{"formula": "amorphous oxide with a metal composition of In:Ga:Zn = 1:2:1", "case": "Ga atom (with a share of the trapped electrons; neighbours O at 1.86, 1.88 and 1.91 Å; nearest metal In at 2.76 Å; 1.31 Å from the defect) at an O vacancy with one H 3.9 Å away (charge -1; as H on metal; the missing O was bonded to 2 Ga and 1 Zn; the metals nearest to the vacant site are Ga at 1.3 Å, Ga at 2.1 Å, In at 2.1 Å, Ga at 3.3 Å and Ga at 3.4 Å)", "xc": "r2SCAN ΔSCF", "remark": "not checked against measurements; a learned potential made the glass; metals trap two of the electrons, and in HSE06 such forms are almost never as stable as charge +1; without the cell's charged background, about 0.2 eV higher per unit of positive charge", "core-level Ga 2p binding-energy shift (relative to its element's mean in the defect-free film) [eV]": -0.52}